DFT results

## N in place of O at the interface of Au(001) on β-Ga2O3(100), 2.83×10¹⁴ per cm²
r2SCAN meta-GGA results
remark: an idealized interface; this method failed its lab check on Si and Ge
E_seg from bulk β-Ga₂O₃: -1.47 eV
electron Schottky barrier height shift, doped minus undoped: 0.50 eV

## H as an interstitial at the interface of SiO2 on Si(001), abrupt model, 1.69×10¹⁴ per cm²
r2SCAN meta-GGA results
remark: another sort of site lies lower; a nearly equal site gives another shift; an idealized interface; this method failed its lab check
impurity energy at the interface relative to the Si interior: -0.09 eV
electron potential energy step due to the dopant, SiO₂ side minus Si side: -0.13 eV